1. HfZrO4 (HZO) (space group Pc), silver-on-hafnium substitution (Ag(Hf)), polar orthorhombic phase, Hf and Zr in alternate (001) planes, charge 0, spin 1/2, about C1 symmetry, nucleus: Hf with 8 O at 2.04 to 2.69 Å, 2.69 Å from the atom with the most spin: r2SCAN on HSE06 geometries (remark: hardly checked against measurements for such a metal; the isotropic part lacks core polarization) isotropic component of the ¹⁷⁷Hf hyperfine tensor -7.67 MHz, ¹⁷⁷Hf anisotropic hyperfine parameter b (A∥ = a + 2b) -0.36 MHz
2. monoclinic hafnia, titanium–fluorine complex (Ti(Hf)–F(O)), charge 0, spin 1/2, on the O site with 3 Hf at a mean 2.08 Å, about C1 symmetry, nucleus: Hf with 7 O at 2.05 to 2.26 Å, 3.57 Å from the atom with the most spin: DFT-HSE06 (remark: hardly checked against measurements for such a metal; the isotropic part lacks core polarization) isotropic component of the ¹⁷⁷Hf hyperfine tensor 3.62 MHz, ¹⁷⁷Hf anisotropic hyperfine parameter b (A∥ = a + 2b) 0.19 MHz
3. corundum (aluminum oxide), nitrogen–hafnium complex (N(O)–Hf(Al)), charge -1, spin 1/2, about C1 symmetry, nucleus: Hf with 1 N at 2.05 Å and 5 O at 2.06 to 2.21 Å, part of the defect and with the most spin: DFT-HSE06 (remark: hardly checked against measurements for such a metal; the orbital term is left out, and may be large; the isotropic part lacks core polarization) isotropic component of the ¹⁷⁷Hf hyperfine tensor -66.2 MHz, ¹⁷⁷Hf anisotropic hyperfine parameter b (A∥ = a + 2b) -19.3 MHz
4. AlN (aluminum nitride), hafnium–germanium complex (Hf(Al)–Ge(Al)), charge -1, spin 1/2, about Cs symmetry, nucleus: Hf with 4 N at 2.00 to 2.23 Å and 1 Ge at 2.59 Å, part of the defect and with the most spin: r2SCAN on HSE06 geometries (remark: hardly checked against measurements for such a metal; the orbital term is left out, and may be large; the isotropic part lacks core polarization) isotropic component of the ¹⁷⁷Hf hyperfine tensor -17.2 MHz, ¹⁷⁷Hf anisotropic hyperfine parameter b (A∥ = a + 2b) -7.31 MHz
5. β-silicon nitride (space group P63/m), oxygen–hafnium complex (O(i)–Hf(Si)), charge -1, spin 1/2, about C1 symmetry, nucleus: Hf with 4 N at 1.99 to 2.08 Å and 1 O at 2.04 Å, part of the defect, 2.04 Å from the atom with the most spin: DFT-HSE06 (remark: this charge is never the stable one; the isotropic part lacks core polarization) isotropic component of the ¹⁷⁷Hf hyperfine tensor -30.6 MHz, ¹⁷⁷Hf anisotropic hyperfine parameter b (A∥ = a + 2b) 1.54 MHz
6. zircon-type hafnium orthosilicate, hydrogen–yttrium complex (H(i)–Y(Hf)), charge +1, spin 1/2, about C1 symmetry, nucleus: Hf with 8 O at 2.05 to 2.30 Å, 2.18 Å from the atom with the most spin: r2SCAN on HSE06 geometries (remark: the isotropic part lacks core polarization) isotropic component of the ¹⁷⁷Hf hyperfine tensor -13.4 MHz, ¹⁷⁷Hf anisotropic hyperfine parameter b (A∥ = a + 2b) -0.56 MHz